Calculated properties

Task: estimate the PET-MAD-S 1.6+D3(BJ) (machine-learned potential) result for ordered Ge1.5Si1.5N4 (space group No. 6) ((001) in-plane biaxial strain of -3%, no out-of-plane cell relaxation).
Answer: strain energy per atom 35.72 meV atom⁻¹ and average in-plane stress (tensile positive) -17.96 GPa

Task: estimate the PBE+D3(BJ) result for Ge2CO2 (space group No. 119) ((001) plane strained biaxially by -1%).
Answer: strain energy per atom 2.176 meV atom⁻¹ and average in-plane stress (tensile positive) -2.810 GPa